crystal; case; method; remark; intrinsic Ec from the steepest slope of the path (forward) [MV/cm]; intrinsic coercive field from max. dE/dP along the path, backward switching [MV/cm]
wurtzite ZnO doped with 25% Mg on the cation sites, with the dopants aligned in continuous columns along the c axis; stress-free, Zn36Mg12O48 cell, uniform polarization reversal through the layered hexagonal structure; r²SCAN; "the same calculation in r2SCAN+rVV10 missed its lab check; real films switch at far lower fields"; 15.8; 15.8
charge-compensated Al/Ti co-doped polar orthorhombic Hf₀.₅Zr₀.₅O₂ (Pca2_1) with Al on 12.5% and Ti on 6.25% of cation sites and vacancies on 3.12% of O sites; stress-free, one quasi-random Hf13Zr13Al4Ti2O62 cell, uniform polarization reversal with the polar and spacer layers swapping roles; GGA-PBEsol; "the same calculation in r2SCAN+rVV10 missed its lab check; a more distorted form of the stress-free polar phase is lower; real films switch at far lower fields"; 10.8; 7.0
wurtzite Ga0.75Sc0.25N with O on 6.25% of the anion sites and compensating vacancies on 2.08% of the cation sites; stress-free, one quasi-random Ga35Sc12N45O3 cell, uniform polarization reversal through the layered hexagonal structure; LDA; "the same calculation in r2SCAN+rVV10 missed its lab check; real films switch at far lower fields"; 22.6; 22.1
polar orthorhombic (Pca21) Hf₀.₅Zr₀.₅O₂ with Y on 6.25% of the cation sites and compensating vacancies on 1.56% of the O sites; (001) film at -1% biaxial strain, one quasi-random Hf15Zr15Y2O63 cell, uniform polarization reversal with oxygen crossing the cation planes, through Pbcm; r2SCAN+rVV10; "this method missed its lab check; real films switch at far lower fields"; 17.6; 16.7
polar orthorhombic (Pca21) ZrO₂ with Y on 6.25% of the cation sites and compensating vacancies on 1.56% of the O sites; (111) film at +1% biaxial strain, one quasi-random Zr30Y2O63 cell, uniform polarization reversal with the polar and spacer layers swapping roles; GGA-PBEsol; "the same calculation in r2SCAN+rVV10 missed its lab check; real films switch at far lower fields"; 6.6; 4.6
Sc-doped wurtzite GaN with Sc on 16.7% of cation sites; (0001) film at +1% biaxial strain, one quasi-random Ga40Sc8N48 cell, uniform polarization reversal through the layered hexagonal structure; r²SCAN; "the same calculation in r2SCAN+rVV10 missed its lab check; real films switch at far lower fields"; 31.9; 32.1
Lu-doped wurtzite GaN with Lu on 16.7% of cation sites; (0001) film at +1% biaxial strain, one quasi-random Ga40Lu8N48 cell, uniform polarization reversal through the layered hexagonal structure; LDA; "the same calculation in r2SCAN+rVV10 missed its lab check; real films switch at far lower fields"; 33.0; 33.3
polar orthorhombic (Pca21) HfO2; (101) film at 0% biaxial strain, uniform polarization reversal with oxygen crossing the cation planes, through Pbcm; LDA; "the same calculation in r2SCAN+rVV10 missed its lab check; real films switch at far lower fields"; 18.6; 18.6
La-doped wurtzite AlN with La on 8.33% of cation sites; (0001) film at 0% biaxial strain, one quasi-random Al44La4N48 cell, uniform polarization reversal through the layered hexagonal structure; r2SCAN+rVV10; "this method missed its lab check; real films switch at far lower fields"; 37.4; 36.8
charge-compensated Gd/Ti co-doped polar orthorhombic HfO₂ (Pca2_1) with Gd on 6.25% and Ti on 3.12% of cation sites and vacancies on 1.56% of O sites; stress-free, one quasi-random Hf29Gd2TiO63 cell, uniform polarization reversal with the polar and spacer layers swapping roles; GGA-PBEsol; "the same calculation in r2SCAN+rVV10 missed its lab check; another path to the same state is lower; real films switch at far lower fields"; 14.1; 12.8
HfO₂:Ti (Pca2₁, Ti on 6.25% of cation sites); (111) film at +1% biaxial strain, one quasi-random Hf30Ti2O64 cell, uniform polarization reversal through the tetragonal structure; GGA-PBEsol; "the same calculation in r2SCAN+rVV10 missed its lab check; the tetragonal structure is distorted; real films switch at far lower fields"; 14.1; 21.5
Lu- and Ta-codoped o-ZrO₂ (Pca2₁), Lu at 3.12% and Ta at 3.12% of the cation sublattice; stress-free, one quasi-random Zr30LuTaO64 cell, uniform polarization reversal with oxygen crossing the cation planes, through Pbcm; GGA-PBEsol; "the same calculation in r2SCAN+rVV10 missed its lab check; real films switch at far lower fields"; 14.7; 14.9